{"formula": "bare w-ZnO(10-10)", "case": "ordered monolayer of the thiol C2H6S (R-SH → RS* + H*, R = ethyl, H* on a surface anion), areal density 3.98 nm⁻², 2-molecule supercell", "xc": "rev-vdW-DF2", "average number of bonds anchoring the adsorbate to the surface [per molecule]": 1.5, "bond length ⟨r(S_mol–Zn_surf)⟩ [Å]": 2.35}
{"formula": "bare tetragonal SrTiO3(001), TiO2-ended", "case": "ordered monolayer of the carboxylic acid C7H6O2 (R-COOH → RCOO* + H*, R = phenyl, H* on a surface anion), 2.2 molecules per nm², 2 per cell", "xc": "rev-vdW-DF2", "average number of bonds anchoring the adsorbate to the surface [per molecule]": 2, "bond length ⟨r(O_mol–Ti_surf)⟩ [Å]": 2.04}
{"formula": "clean Al(111) single-crystal surface", "case": "ordered monolayer of the phosphonic acid C2H7O3P (R-PO(OH)2 → RPO3H* + ½ H2, R = ethyl), areal density 4.15 nm⁻², 2-molecule supercell", "xc": "rev-vdW-DF2", "average number of bonds anchoring the adsorbate to the surface [per molecule]": 2, "bond length ⟨r(O_mol–Al_surf)⟩ [Å]": 1.94}
{"formula": "bare W(110)", "case": "ordered monolayer of the phosphonic acid C7H9O3P (R-PO(OH)2 → RPO3H* + ½ H2, R = benzyl), 3.54 molecules per nm², 1 per cell", "xc": "rev-vdW-DF2", "average number of bonds anchoring the adsorbate to the surface [per molecule]": 3, "bond length ⟨r(O_mol–W_surf)⟩ [Å]": 2.27}
{"formula": "bare Rh(111)", "case": "ordered monolayer of the thiol C2H6S (R-SH → RS* + ½ H2, R = ethyl), 5.36 molecules per nm², 1 per cell", "xc": "rev-vdW-DF2", "average number of bonds anchoring the adsorbate to the surface [per molecule]": 3, "bond length ⟨r(S_mol–Rh_surf)⟩ [Å]": 2.48}
{"formula": "adsorbate-free monoclinic ZrO2(-111) surface", "case": "ordered monolayer of the carboxylic acid C7HF5O2 (R-COOH → RCOO* + H*, R = pentafluorophenyl, H* on a surface anion), areal density 2.25 nm⁻², 1-molecule supercell", "xc": "rev-vdW-DF2", "average number of bonds anchoring the adsorbate to the surface [per molecule]": 2, "bond length ⟨r(O_mol–Zr_surf)⟩ [Å]": 2.23}
{"formula": "clean Pt(111) single-crystal surface", "case": "ordered monolayer of the alkyne C8H6 (R-C≡CH → RCC* + ½ H2, R = phenyl), areal density 5 nm⁻², 2-molecule supercell", "xc": "rev-vdW-DF2", "remark": "includes a rearrangement of the surface", "average number of bonds anchoring the adsorbate to the surface [per molecule]": 4.5, "bond length ⟨r(C_mol–Pt_surf)⟩ [Å]": 2.07}
{"formula": "clean Nb(110) single-crystal surface", "case": "ordered monolayer of the phosphonic acid C6H7O3P (R-PO(OH)2 → RPO3H* + ½ H2, R = phenyl), areal density 4.34 nm⁻², 2-molecule supercell", "xc": "rev-vdW-DF2", "average number of bonds anchoring the adsorbate to the surface [per molecule]": 3, "bond length ⟨r(O_mol–Nb_surf)⟩ [Å]": 2.27}